Calculated properties

- hexagonal close-packed argon: rVV10 G_VRH 2.50 GPa, Hill-averaged Young's modulus 6.41 GPa, C11 8.58 GPa, C12 3.74 GPa, C13 2.35 GPa [observed: Ar (solid, Fm-3m): shear modulus = 1 GPa (76.8 K, Hill average of single-crystal elastic constants), Young's modulus = 2.6 GPa (76.8 K, Hill average of single-crystal elastic constants)]
- MgGe₂O₅ (space group Cmcm, #63): rigid-ion Morse (force field) G_VRH 87.59 GPa, Hill-averaged Young's modulus 226.4 GPa, Poisson's ratio from the Hill-averaged bulk and shear moduli 0.292, longitudinal sound velocity vl (polycrystalline) 7.874 km/s, polycrystalline transverse sound velocity 4.266 km/s, Debye temperature derived from elastic moduli 641.9 K
- In₄HgAs₄S (space group R3m, #160): PET-OMAD-S (machine-learned potential) G_VRH 23.34 GPa, Hill-averaged Young's modulus 61.18 GPa, C11 89.80 GPa, C12 36.89 GPa, C13 32.92 GPa, C33 98.82 GPa
- AlHg₂La (space group Fm3̄m, #225): DFT-PBEsol G_VRH 7.15 GPa, Hill-averaged Young's modulus 20.73 GPa, C11 83.02 GPa, C12 63.21 GPa, C44 5.73 GPa, Poisson's ratio from the Hill-averaged bulk and shear moduli 0.451
- PdFeF₆ (space group R3̄, #148): SevenNet-l3i5 (machine-learned potential) G_VRH 19.91 GPa, Hill-averaged Young's modulus 43.96 GPa, C11 38.67 GPa, C12 -7.52 GPa, C13 17.92 GPa, C33 59.93 GPa
- AgLi₂NaI₄ (space group Ama2, #40): PET-MAD-S 1.6+D3(BJ) (machine-learned potential) G_VRH 2.61 GPa, Hill-averaged Young's modulus 7.47 GPa, largest normal-mode wavenumber at the simulation cell's Brillouin-zone center 315.4 1/cm, relative energy vs. I4̄2m ordering -0.232 meV/atom, Poisson's ratio from the Hill-averaged bulk and shear moduli 0.429, longitudinal sound velocity vl (polycrystalline) 2.322 km/s
- ZnPtSr₂ (space group R3m, #160): PET-MAD-S 1.6 (machine-learned potential) G_VRH 15.32 GPa, Hill-averaged Young's modulus 39.97 GPa, C11 65.72 GPa, C12 33.82 GPa, C13 17.94 GPa, C33 46.53 GPa
- CoPtMo (space group Cmmm, #65): SevenNet-l3i5 (machine-learned potential) G_VRH 60.17 GPa, Hill-averaged Young's modulus 166.0 GPa, Poisson's ratio from the Hill-averaged bulk and shear moduli 0.380, longitudinal sound velocity vl (polycrystalline) 4.730 km/s, polycrystalline transverse sound velocity 2.084 km/s, Debye temperature derived from elastic moduli 290.7 K
- Nb7Ge (space group Pm-3): PET-OMat-S (machine-learned potential) G_VRH 55.78 GPa, Hill-averaged Young's modulus 150.2 GPa, C11 265.3 GPa, C12 111.6 GPa, C44 44.91 GPa, Poisson's ratio from the Hill-averaged bulk and shear moduli 0.346
- Ca3AsBrCl2 (space group P4/mmm), on the lattice of Ca3PBrCl2: PET-MAD-S 1.6+D3(BJ) (machine-learned potential) G_VRH 29.99 GPa, Hill-averaged Young's modulus 73.57 GPa, C11 108.3 GPa, C12 10.68 GPa, C13 12.30 GPa, C33 116.5 GPa
- ordered Hf₀.₇₅Zr₀.₂₅O₂ (space group P1̄, #2): SevenNet-0+D3(BJ) (machine-learned potential) G_VRH 83.86 GPa, Hill-averaged Young's modulus 219.8 GPa, largest normal-mode wavenumber at the simulation cell's Brillouin-zone center 666.5 1/cm, relative energy vs. Pm ordering -0.178 meV/atom, Poisson's ratio from the Hill-averaged bulk and shear moduli 0.310, longitudinal sound velocity vl (polycrystalline) 5.401 km/s
- TaP (space group P63/mmc): PET-OMAD-S (machine-learned potential) G_VRH 27.16 GPa, Hill-averaged Young's modulus 77.21 GPa, C11 216.8 GPa, C12 215.3 GPa, C13 35.91 GPa, C33 471.6 GPa